Crystal	Space group	Case	Functional	Remark	Result
monoclinic HfO2	P21/c	N on O's site, on the O site with 3 Hf neighbours at a mean 2.08 Å, net spin 0 μB at charge +3 and 1 μB at charge +2, in a metastable form at charge +3	DFT (r2SCAN)	one charge is never the lowest (negative U); a lower electronic state was found; one charge would lose its carrier to a band; the host also self-traps holes; from an extrapolated curve; such barriers missed their lab check, and real ones can be far lower	Eb (Marcus), hole capture, q = +2 0.34 eV
monoclinic Ga2O3	-	interstitial N, N↑ − N↓ equivalent to 2 μB at q = +1 and 1 μB at q = 0, higher-lying local minimum at q = +1	DFT (r2SCAN)	such barriers missed their lab check, and real ones can be far lower	electron capture barrier from Marcus theory (initial charge state +1) 0.04 eV
diamond-cubic Ge	Fd-3m	C on Ge's site next to a vacancy of Ge, net spin 0 μB at charge 0 and 1 μB at charge -1	hybrid DFT (HSE06)	the spin is unsure; may be a broken-symmetry spin state; other motions may carry the capture; the carrier changes its orbital on the way; from an extrapolated curve; such barriers missed their lab check, and real ones can be far lower	electron capture barrier from Marcus theory (initial charge state 0) 0.49 eV
α-quartz SiO2	P3221	Ir on Si's site, net spin 3 μB at charge 0 and 2 μB at charge -1, in a metastable form at charge -1	hybrid DFT (HSE06)	such barriers missed their lab check, and real ones can be far lower	electron capture barrier from Marcus theory (initial charge state 0) 1.40 eV
4H-SiC	#186	substitutional As impurity at the Si site complexed with a C-site vacancy, at h-C and h-Si lattice sites, total magnetization 1 μB for q = +2 and 0 μB for q = +1	DFT (r2SCAN)	such barriers missed their lab check, and real ones can be far lower	electron capture barrier from Marcus theory (initial charge state +2) 1.68 eV; classical barrier to hole trapping by the defect in charge state +1, from configuration-coordinate curves 0.01 eV; Eb (Marcus), hole capture, q = +1 0.01 eV
HfZrO4	#7	substitutional W impurity at the Hf site, N↑ − N↓ equivalent to 2 μB at q = -2 and 1 μB at q = -3	HISS	one charge is never the lowest (negative U); from an extrapolated curve; such barriers missed their lab check, and real ones can be far lower	electron capture barrier from Marcus theory (initial charge state -2) 0.13 eV
α-Al2O3	R-3c	S on O's site, net spin 0 μB at charge +2 and 1 μB at charge +1	DD-r²SCAN	one charge is never the lowest (negative U); a lower electronic state was found; one vibration describes it poorly; such barriers missed their lab check, and real ones can be far lower	electron capture barrier from Marcus theory (initial charge state +2) 1.34 eV; classical barrier to hole trapping by the defect in charge state +1, from configuration-coordinate curves 0.00 eV; Eb (Marcus), hole capture, q = +1 0.01 eV
Si	-	Sb–vacancy pair (E center), N↑ − N↓ equivalent to 1 μB at q = 0 and 0 μB at q = -1, higher-lying local minimum at q = 0	DD-r²SCAN	the spin is unsure; may be a broken-symmetry spin state; it has rearranged away from the named sites; a lower electronic state was found; other motions may carry the capture; the carrier moves to other atoms on the way, and a lower barrier may exist; a real capture probably passes through an excited state; one vibration describes it poorly; such barriers missed their lab check, and real ones can be far lower	Eb (Marcus), hole capture, q = -1 0.11 eV
wurtzite GaN	P63mc	Cd on Ga's site next to a vacancy of N, net spin 0 μB at charge +2 and 1 μB at charge +1	DD-r²SCAN	one charge is never the lowest (negative U); such barriers missed their lab check, and real ones can be far lower	electron capture barrier from Marcus theory (initial charge state +2) 1.07 eV; classical barrier to hole trapping by the defect in charge state +1, from configuration-coordinate curves 0.00 eV; Eb (Marcus), hole capture, q = +1 0.00 eV
monoclinic ZrO2	-	substitutional Rh impurity at the Zr site, N↑ − N↓ equivalent to 2 μB at q = +1 and 1 μB at q = 0	DFT (r2SCAN)	the host also self-traps holes; such barriers missed their lab check, and real ones can be far lower	Eb (Marcus), hole capture, q = 0 0.00 eV
zinc-blende SiGe	#216	substitutional Sb impurity at the Si site complexed with interstitial H, alloy with ordered site occupancy, spin-only moment 0 μ_B at charge state +2, 1 μ_B at charge state +1, higher-energy metastable configuration at charge state +1	DFT (r2SCAN)	one charge is never the lowest (negative U); the pair isn't bound at some charges; such barriers missed their lab check, and real ones can be far lower	electron capture barrier from Marcus theory (initial charge state +2) 0.74 eV; classical barrier to hole trapping by the defect in charge state +1, from configuration-coordinate curves 0.23 eV; Eb (Marcus), hole capture, q = +1 0.25 eV
β-Si3N4	-	nitrogen–silicon divacancy, N site with 3 Si ligands, mean bond length 1.74 Å, net spin moment 1 μB when the charge is 0 and 0 μB when it is -1, metastable geometry at charge 0	DD-r²SCAN	such barriers missed their lab check, and real ones can be far lower	Eb (Marcus), hole capture, q = -1 0.21 eV